Computed values

Crystal; Symmetry; Case; Functional; Remark; Result
bare (0001) surface of α-Al2O3; -; "F atom (bonded to Si, and to Al of the surface; F-Si 1.74 Å, F-surface Al 1.84 Å) of intact adsorbed SiF4, coverage 0.73 per nm²"; PBEsol ΔSCF on r2SCAN+rVV10 geometries; "not checked against measurements; partly dissociated, with a bond stretched by over 18%; a bond of the surface opens"; F 1s BE shift (reference: F attached to Si in SiF4 vapor) -1.87 eV
quartz (silicon(IV) oxide); No. 154; nearest-neighbor F(O)–F(O) pair, charge 0, atom: F with 1 Si at 1.58 Å, part of the defect; PBEsol ΔSCF on r2SCAN geometries; such values missed their lab check, which had only other elements; F 1s core-level binding energy shift relative to substitutional F on the O site in charge state +1 -3.70 eV
hydroxylated (-111) face of monoclinic-phase HfO2 bearing 2.3 terminal and 2.3 bridging OH groups per square nanometer; -; "F atom (bonded to Hf of the surface; accepting an H bond from O) of reacted NF3 (split into FN (on O) and 2 × F (on Hf)), coverage 0.76 per nm²"; PBEsol ΔSCF on r2SCAN+rVV10 geometries; "not checked against measurements; other products may be lower"; F 1s BE shift (reference: F attached to N in NF3 vapor) -6.09 eV